Computed values

HSE06 predicts that MoP2 (C2/m, No. 12) has a density of states within about 0.2 eV of the Fermi energy of 0.125 states/eV per atom.

r2SCAN+D3(BJ) predicts that ordered In0.625Ga0.375S (P3m1, No. 156) has a ΔE_f of -0.75 eV per atom.